Calculated properties

An O atom (bonded to 2 In and 2 Zn at 1.97 to 2.34 Å) in low-density amorphous structure of InGaZnO4 at 4.75 grams per cubic centimetre (quenched structure 3, no defects) was studied in HSE06 on r2SCAN geometries (remark: such values missed their lab check; a learned potential made the glass), where its C_Q (e²qQ/h) of ¹⁷O equals -3.05 MHz.